| Compound | Symmetry | System | Theory | Remark | Result |
|---|---|---|---|---|---|
| AlPt | P213 | Al-rich by 0.2 at.% | RPBE + dilute-defect thermodynamics | the same calculation in r2SCAN missed its lab check on diffusion in compounds; a lower path may exist | Q_eff for diffusion via divacancies at 300 °C, E_f + Em 3.65 eV |
| vanadium trialuminide | I4/mmm | 0.2 at% Al above stoichiometry, D0_22 (tI8) polymorph | RPBE + dilute-defect thermodynamics | the same calculation in r2SCAN missed its lab check on diffusion in compounds; a lower path may exist; uses lower magnetic states in which it wasn't relaxed | effective Ea of diffusion by the divacancy mechanism at 300 °C, basal plane, sum of formation and migration energies 3.72 eV |
| tantalum trialuminide | I4/mmm | 0.2 at% Al above stoichiometry, D0_22 (tI8) polymorph | RPBE + dilute-defect thermodynamics | the same calculation in r2SCAN missed its lab check on diffusion in compounds; a lower path may exist | effective activation energy for divacancy-mediated diffusion along the c axis at 300 °C (formation + migration) 4.97 eV |